First-principles data

Crystal; Space group; Case; Theory; Remark; Result; measured
InGa₃Al₂P₆; P3m1; constrained to the InGa₃Al₂As₆ lattice; GGA-PBE; -; effective mass of electrons 0.06 mₑ; -
AsGaSe₂Te; R3m; -; PBE+D3(BJ); -; "theoretical density 6.138 g/cm^3; average nearest-neighbor distance ⟨dNN⟩ 2.671 Å; a-axis lattice constant 3.821 Å; c-axis length 27.61 Å; mean distance d_avg of the 6 nearest atoms from the As site 2.793 Å"; -
K₄SnS₄; P4̄3m; (001) in-plane biaxial strain of +1.5%, no out-of-plane cell relaxation; PBE0@PBE; -; computed Eg^dir 3.547 eV; -
ferroelectric orthorhombic ZrO₂; -; -; rigid-ion Morse (force field); without LO-TO splitting; highest optical phonon frequency at Γ 890 cm^-1; ZrO2 (monoclinic, P21/c): highest zone-centre phonon = 757 cm⁻¹ (highest Raman-active mode, Raman spectroscopy)